Compound, Symmetry, System, Theory, Result, lab value
Fe2Pt3Co3, P4mm, -, PET-OMat-S (machine-learned potential), lowest zone-center optical phonon frequency (negative if imaginary) 93.59 cm-1, -
Al7P4As2Sb, "Cm, No. 8", -, GFN1-xTB (tight binding), lowest zone-center optical phonon frequency (negative if imaginary) 25.58 cm-1, -
CoNi2Cu, "I-4m2, No. 119", -, EAM (force field), lowest zone-center optical phonon frequency (negative if imaginary) 200.1 cm-1, -
marcasite-type RuSb2, -, -2% biaxial strain in the (001) plane, PET-OMat-S+D3(BJ) (machine-learned potential), lowest zone-center optical phonon frequency (negative if imaginary) 86.43 cm-1, -
Al4Te2SeS, P3m1, "+3% biaxial strain in the (0001) plane, other dimensions held", PBE+D3(BJ), lowest zone-center optical phonon frequency (negative if imaginary) 18.31 cm-1, -
In2AlSb2As, "P3m1, No. 156", +2.4% biaxial strain in the (0001) plane, r²SCAN, lowest zone-center optical phonon frequency (negative if imaginary) 34.60 cm-1, -
w-BN, -, -, LDA, lowest zone-center optical phonon frequency (negative if imaginary) 474.8 cm-1; average ε∞ 4.573, "BN (zincblende, F-43m): electronic permittivity 4.5"
ZrTiGeSi3, "C2, No. 5", -, PET-OMat-S (machine-learned potential), lowest zone-center optical phonon frequency (negative if imaginary) 133.6 cm-1, -